Task: estimate the the mean of r²SCAN and BEEF-vdW result for the monolayer Rh/Ir(111) surface with oxygen adsorbed from 1000 L of O$_{2}$ at 250 K.
Answer: adsorption energy of the last O atoms -1.51 eV and mean O adsorption energy -1.73 eV

Task: estimate the r²SCAN (VASP) result for the monolayer Mo/W(110) surface with oxygen adsorbed from 3 L of O$_{2}$ at 300 K.
Answer: adsorption energy of the last O atoms -4.48 eV and mean O adsorption energy -4.37 eV